Computed values

Formula	System	Method	Remark	Core-level C 1s binding energy (from the vacuum level of the adsorbate-free surface, calibrated to one measured line) [eV]
clean m-HfO2(-111)	C atom (in C3H9OSi; bonded to 3 H and Si; C-Si 1.88 Å) of reacted SiMe3(OH) (split into C3H9OSi (on Hf) and H (on O)), surface coverage 0.76 nm⁻²	PBEsol ΔSCF on r2SCAN+rVV10 geometries	its lab check passed, but had no case like this; other products may be lower	289.04
(101)-oriented α-cristobalite SiO2 with a single-silanol surface concentration of 4.9 × 10¹⁴ cm⁻²	C atom (in C8H24N4O3Ta; bonded to 3 H and N; one of 7 alike) of the adsorbed product of the step O-Ta(NMe2)4* + O3 → O-Ta(NMe2)3(NMeCH2-OOOH)* (earlier: Ta(NMe2)5 binds at O-H and loses NMe2 as HNMe2), surface coverage 0.61 nm⁻²	r2SCAN ΔSCF on r2SCAN+rVV10 geometries	its lab check passed, but had no case like this; the product may have lower forms	291.05
pristine β-Si3N4(0001)	C atom (bonded to 2 O, and to N of the surface) of intact adsorbed CO2, surface coverage 0.67 nm⁻²	PBEsol ΔSCF on r2SCAN+rVV10 geometries	its lab check passed, but had no case like this; the surface is metastable, as it has a lower form; less sure, as electrons probably drifted into a level that the hole pulls down	295.39